Na2LiAu3 (P63/mmc): calculated and measured properties

### Lattice constant c
| source | value | notes |
|---|---|---|
| r2SCAN meta-GGA | 8.638 Å | calculated |
| experiment | 8.674 Å | ordered MgZn2 type |

### Lattice constant a
| source | value | notes |
|---|---|---|
| r2SCAN meta-GGA | 5.554 Å | calculated |
| experiment | 5.53 Å | ordered MgZn2 type |